At the Boltzmann transport with scattering in proportion to the density of states (r2SCAN's bands fitted to HSE06's, with spin-orbit coupling) level, Zn2Ge2AsP3 (space group C2) (temperature: 300, bands: hse06, doping: 19) shows a S (ne = 10¹⁹ cm⁻³, T = 300 K, τ⁻¹ ∝ DOS) of -243 μV K⁻¹ and a Seebeck coefficient at room temperature and a hole concentration of 10¹⁹ cm⁻³ (scattering rate proportional to the DOS) of 149 μV K⁻¹.
At the Boltzmann transport with scattering in proportion to the density of states (r2SCAN's bands fitted to HSE06's, with spin-orbit coupling) level, K5AuI4 (space group I4/mmm, tetragonal) (temperature: 300, bands: hse06, doping: 19) shows a S (ne = 10¹⁹ cm⁻³, T = 300 K, τ⁻¹ ∝ DOS) of -322 μV K⁻¹ and a Seebeck coefficient at room temperature and a hole concentration of 10¹⁹ cm⁻³ (scattering rate proportional to the DOS) of 459 μV K⁻¹.